When an In atom (bonded to 6 O; 3.02 Å from the defect) at interstitial H (charge -1; as a hydroxyl; nearest metals Zn at 2.3 Å, In at 2.6 Å, Zn at 2.9 Å, In at 2.9 Å and Ga at 2.9 Å) in amorphous InGaZnO4 with a low mass density of 5.53 g cm⁻³ is calculated with HSE06 on r2SCAN geometries (remark: such values missed their lab check, which had only other elements; a learned potential made the glass; metals trap two of the electrons, and in HSE06 such forms are almost never as stable as charge +1), the ¹¹⁵In C_Q is -266 MHz.